DFT results

crystal, symmetry, system, method, remark, mean phonon-defect scattering rate from the mass change alone (2 THz) [ns⁻¹], mean phonon-defect scattering rate from the mass change alone (3 THz) [ns⁻¹], mean phonon-defect scattering rate from the mass change alone (4 THz) [ns⁻¹], mean phonon-defect scattering rate from the mass change alone (6 THz) [ns⁻¹], mean phonon-defect scattering rate from the mass change alone (8 THz) [ns⁻¹], mean phonon-defect scattering rate from the mass change alone (12 THz) [ns⁻¹]
4H-SiC, P63mc, "Er on C's site, 4H polytype, quasi-cubic (k) C site, charge +2, 1 unpaired electron, Er relaxed off the site, no free-carrier scattering, 1e20 defects/cm³", PBEsol (partly with r2SCAN force constants) + T-matrix and Boltzmann transport, "the same calculation in r2SCAN missed its lab check on dopants that give free carriers; leaves out scattering by the defect's spin or reorientation; from a small supercell, whose images affect the defect strongly", 4.0, 49, 610, 140, 61, 86